- InGaZnO4 in a low-density amorphous state at 5.24 g/cm³, Zn atom (bonded to 4 O at 1.87 to 2.14 Å), pristine, quenched model 3: HSE06 on r2SCAN geometries (remark: such values missed their lab check; a learned potential made the glass) ⁶⁷Zn C_Q 30.2 MHz